Simulation summary

When the reaction Ni(tmeda)Cl2* → NiCl2* + tmeda* on Ni/Si-terminated NiSi(111) precovered with 5.2 CH3 per nm² (1.54 nm² cell, tmeda: tetramethylethylenediamine) is calculated with r²SCAN+rVV10//rev-vdW-DF2 (remark: the same calculation in rev-vdW-DF2 missed its lab check on clean surfaces' barriers; DFT didn't follow the whole path; may be bound too weakly, as this method favours another spin), the Ea from the adsorbed reactant is 0.65 eV and the transition-state energy referenced to the vapour-phase reactant is 0.56 eV.

When H diffusion along the coincidence interface of Ru(0001) with two sheets of graphene (matched at 13:16 surface cells, rotated by 13.9°, graphene strained by -1% and -1%) is calculated with rev-vdW-DF2 (remark: the same calculation in r2SCAN missed its lab check; an idealized interface), the E(substitutional H) − E(most stable H state there) is 1.01 eV and the ΔE(H_i) relative to the most stable H state there is 0.00 eV.

We ran detailed balance with unit sticking on rev-vdW-DF2 on Pt(CH3)2(cod) adsorbed on Pt(111) (cod: 1,5-cyclooctadiene) (remark: this method missed its lab check on binding energies) and found that its log10 of the desorption rate constant in s⁻¹ at 200 °C is -3.2, its log10 of the desorption rate constant in s⁻¹ at 300 °C is 0.6 and its log10 of the desorption rate constant in s⁻¹ at 400 °C is 3.3.

We ran HSE06//r²SCAN+rVV10 on a single Al adatom on monolayer WS2 (remark: the same calculation in r2SCAN+rVV10 missed its lab check on barriers; the program warned about an electronic state) and found that its hopping diffusion barrier E_hop along the lowest-barrier direction is 0.126 eV.

When the ligand transfer O* + COCl2 → O-COCl* + Cl*, which hands Cl to a top Al atom (originally bonded to 3 O) on Al2O3(0001) (α phase, bare surface) (1.37 nm² cell) is calculated with ωB97M-V//r²SCAN+rVV10 (remark: not checked against measurements; includes a rearrangement of the surface), the reaction energy relative to the separated reactants is -2.46 eV.

When a single O vacancy in the near-interface region of an amorphous SiO2/(-201)-oriented β-Ga2O3 structure (5.7 Å into the amorphous SiO2 from interface 1, at a site bonded to 2 Si) is calculated with HSE06 hybrid DFT (remark: one site in one model; a metastable level; not converged with the cell's size; this method missed its lab check; includes rebonding), the vertical level above valence band of β-Ga2O3 (charge +2 to +1) is 4.75 eV, the structural relaxation energy after vertical charging, q = +2 to q = +1 is 1.97 eV and the mass-weighted distortion ΔQ (+2/+1) is 14.3 amu^½ Å.

We ran RPBE on Au_4 cluster on the clean NiAl(110) surface (lowest form found, unreacted with the surface) (remark: the same calculation in r2SCAN+rVV10 missed its lab check; a larger cell may hold a lower, longer shape) and found that its binding energy per atom relative to isolated adatoms (positive = bound) is 0.03 eV, its binding energy of one atom to the rest of the adsorbed cluster, relative to an isolated adatom (positive if bound) is 0.06 eV, its formation energy per atom relative to the bulk metal is -0.18 eV, its average binding energy per atom of the supported cluster, free-atom reference (positive = bound) is 2.64 eV and its splitting energy into 2-atom + 2-atom adsorbed clusters is 0.08 eV.

We ran r2SCAN meta-GGA on a Ga atom (with a share of the trapped electrons; neighbours O at 1.87, 1.95 and 1.97 Å; nearest metal Ga at 2.42 Å; 1.6 Å from the defect) at an O vacancy (charge 0; the missing O was bonded to 3 Ga; nearest metals Ga at 1.4 Å, Ga at 1.6 Å, Ga at 2.3 Å, In at 3.2 Å and In at 3.7 Å) in amorphous In-Ga oxide (In:Ga = 1:2) (remark: not checked against measurements; a learned potential made the glass; includes a lasting rearrangement of the glass; with the core hole its sign may differ) and found that its initial-state Ga 1s core-level binding energy shift relative to the Ga average in the defect-free film is 0.24 eV and its initial-state contribution to the Ga 1s binding energy shift, referenced to the same atom with no defect present is 0.15 eV.